Simulation summary

When SiZr2 (103) [I4/mcm, tetragonal] is calculated with r2SCAN+rVV10, the surface energy is 2.47 J/m².
When NaO4Ru2 (111) [Pnma, orthorhombic] is calculated with DFT-r2SCAN, the surface energy is 1.40 J/m².
When Br3Rh (10-10) [P6_3/mcm, hexagonal] is calculated with r2SCAN+U+rVV10, the surface energy is 0.13 J/m².
We ran DFT-r2SCAN on C2HfTa3 (10-13) [P-3m1, trigonal] and found that its surface energy is 2.46 J/m².
We ran DFT-r2SCAN on the (100) surface of cubic PbHfO3 [Pm-3m] (remark: perhaps lowered by a distortion) and found that its surface energy is 1.07 J/m².
We ran DFT-r2SCAN on C3NTa6 (10-17) [R3, rhombohedral] and found that its surface energy is 3.10 J/m².
When Se4Sn3Sr (11-1) [Pm, monoclinic] is calculated with r2SCAN+rVV10, the surface energy is 0.44 J/m².
When the (10-11) surface of Ti5Ga3O [P63/mcm] is calculated with DFT-r2SCAN, the surface energy is 1.95 J/m².
We ran r2SCAN+rVV10 on the (110) surface of Ba5Bi2O2 [P4/mmm] and found that its surface energy is 0.63 J/m².
We ran DFT-r2SCAN on KMn4Se8 (0001) [R-3m, rhombohedral] and found that its surface energy is 0.14 J/m².
When In4Li3Sc (01-18) [R-3m, rhombohedral] is calculated with DFT-r2SCAN, the surface energy is 0.75 J/m².
We ran r2SCAN+rVV10 on the (010) surface of dimorphite (As4S3) [Pnma, orthorhombic] and found that its surface energy is 0.15 J/m².
When Cu3GeSe4 (112) [I-42m, tetragonal] is calculated with r2SCAN+rVV10, the surface energy is 0.63 J/m².
We ran DFT-r2SCAN on Th2Tl (112) [I4/mcm, tetragonal] and found that its surface energy is 1.06 J/m².
When BeO4Zn3 (103) [I-42m, tetragonal] is calculated with DFT-r2SCAN, the surface energy is 1.48 J/m².
When Co6Ga3GeMn6 (11-26) [R-3m, rhombohedral] is calculated with DFT-r2SCAN, the surface energy is 2.03 J/m².
We ran DFT-r2SCAN on the (111) surface of PbGa2O4 [Ama2] and found that its surface energy is 1.06 J/m².
We ran r2SCAN+rVV10 on the (100) surface of HoSeF [Pnma] and found that its surface energy is 0.74 J/m².
When Ag3GePd6 (113) [P2_1/m, monoclinic] is calculated with DFT-r2SCAN, the surface energy is 1.25 J/m².
When AgBiPd3 (001) [Cm, monoclinic] is calculated with r2SCAN+rVV10, the surface energy is 1.26 J/m².
When ordered Bi2Te1.5S1.5 (010) [Cm, monoclinic] is calculated with r2SCAN+rVV10, the surface energy is 0.55 J/m².
When ordered Mg0.25Cd0.5Zn0.25Se (103) [I-4, tetragonal] is calculated with r2SCAN+rVV10, the surface energy is 0.70 J/m².
We ran r2SCAN+rVV10 on Ba2KO (021) [Cmme, orthorhombic] and found that its surface energy is 0.22 J/m².
We ran DFT-r2SCAN on NiY2 (10-1) [C2/m, monoclinic] and found that its surface energy is 0.94 J/m².